CoBaTeO6 [#149] / r²SCAN+U / density 5.38 g/cm^3 / energy above the convex hull of competing phases 3 meV atom⁻¹
Nb2Ti3C4 [#12] / DFT-r2SCAN / density 5.98 g/cm^3 / energy above the convex hull of competing phases 7 meV atom⁻¹ / cohesive energy per atom 7.24 eV atom⁻¹ / N(EF) 0.31 per eV per atom
SnPbTeSe [#160] / r²SCAN+rVV10 / density 7.29 g/cm^3 / energy above the convex hull of competing phases 26 meV atom⁻¹ / cohesive energy per atom 3.40 eV atom⁻¹
CuLa2RbS4 [#63] / DFT-r2SCAN / density 4.34 g/cm^3 / energy above the convex hull of competing phases -10 meV atom⁻¹ / cohesive energy per atom 4.99 eV atom⁻¹